First-principles data

| compound | symmetry | system | method | remark | work function [eV] |
|---|---|---|---|---|---|
| tetragonal Mg5NiZn4 | #123 | (110) slab, d_slab = 9.0 Å | DFT (PBEsol) | doubtful: the cells may differ in a second way, such as a distortion that only some of them made, so their differences needn't come from the stated change | 3.9 |
| rhombohedral PdAu8Zn6 | #148 | (0001) slab, d_slab = 10.6 Å | hybrid DFT (HSE06) | - | 4.8 |